Q: What does HSE06 give for Y<sub>2</sub>TiLi<sub>6</sub> in P6/mmm, #191?
A: The computed band gap E<sub>g</sub> is 0.00 eV.